Calculated properties

## acid hydrolysis of the Si–Si bond in the silicon cluster model Si(SiH₃)F₂-SiH₃ by H₃O⁺ in aqueous solution, 3 additional explicit water molecules, 1 M etchant, direct pathway without adduct formation
ωB97M-V/SMD//B3LYP-D4 results
remark: this method missed its lab check; probably too high, as the hydronium must stay beside the bond
electronic energy change on forming the reactant complex from the isolated reactants: -26.1 kJ/mol
electronic energy of the transition state relative to the separated reactants (Si-O forms, Si-Si breaks and H transfer): 95.1 kJ/mol
ΔEel(separated reactants → product complex): -130.5 kJ/mol

## H₃PO₄-induced Ge–F bond rupture in Ge(OH)₃-F in aqueous media, associative pathway, 3 additional explicit waters, etchant concentration 1 mol/L
PBE0-D3(BJ)/SMD//B3LYP-D4 results
remark: this method missed its lab check
effective activation Gibbs energy at 25 °C (maximum rise above the lowest preceding minimum, reactants included): 34.7 kJ/mol
lg(k/s⁻¹) per bond from Eyring theory at 25 °C and c(etchant) = 1 mol/L: 6.7